Calculated properties

compound, space group, method, volume per atom [Å^3/atom]
InYAg2Te4, "I-4, no. 82", LDA, 33.3